YScAlN3 in P3m1, +1.6% uniaxial strain along [1-100] by r2SCANh -> calculated band-gap energy 1.42 eV
rock-salt tin telluride, +2% biaxial (001) strain at constant perpendicular cell length by DFT (PBE) -> strain energy 9.007 meV atom⁻¹, ⟨σ_∥⟩ (tension positive) 2.032 GPa